DFT results

At the HSE06 ΔSCF on r2SCAN+rVV10 geometries level, a surface Hf atom (bonded to 6 O, and to N of the adsorbate; 1.8 Å below the adsorbate-free surface's top heavy atom) beside intact adsorbed benzotriazole on hydroxylated monoclinic HfO₂(1̄11) surface (2.3 terminal OH/nm², 2.3 bridging OH/nm²) (coverage 0.76 per nm²) (remark: its lab check passed, but had no case like this; its calibration, in a metal, may not carry over; less sure for a transition metal in a compound) shows a Hf 4f7/2 core-electron binding energy (CEBE) from the adsorbate-free substrate's vacuum level on a scale anchored to one measured line of 21.43 eV.
At the r2SCAN ΔSCF on r2SCAN+rVV10 geometries level, a Hf atom (in C7H20HfN3; bonded to 3 N, and to 2 O of the surface) of the adsorbed product of the step O-Hf(NEtMe)3* + MeNH2 → O-Hf(NHMe)(NEtMe)2* + HNEtMe (earlier: Hf(NEtMe)4 binds at O-H and loses NEtMe as HNEtMe) on α-cristobalite SiO₂(101) with 4.9 Q³ silanols/nm² (coverage 0.61 per nm²) (remark: its lab check passed, but had no case like this; its calibration, in a metal, may not carry over; the product may have lower forms; less sure for a transition metal in a compound) shows a Hf 4f7/2 core-electron binding energy (CEBE) from the adsorbate-free substrate's vacuum level on a scale anchored to one measured line of 20.98 eV.
According to PBEsol ΔSCF on r2SCAN+rVV10 geometries, a Hf atom (in C9H17HfN2; bonded to 2 N and 5 C, and to N of the surface) of the adsorbed product of the step N-H* + HfCp(NMe2)3 → N-Hf(C5H5)(NMe2)2* + HNMe2 on (0001) surface of β-Si₃N₄ with NH₂ and NH coverages of 6.0 and 6.0 nm⁻² (coverage 0.67 per nm²) (remark: its lab check passed, but had no case like this; its calibration, in a metal, may not carry over; the product may have lower forms; less sure for a transition metal in a compound) has a Hf 4f7/2 core-electron binding energy (CEBE) from the adsorbate-free substrate's vacuum level on a scale anchored to one measured line of 19.47 eV.